Simulation summary

[MACE-MPA-0 (machine-learned potential)] Ba3Bi2Se7 (I4/mmm): lowest zone-centre optic mode frequency (negative when imaginary) = -46.69 cm⁻¹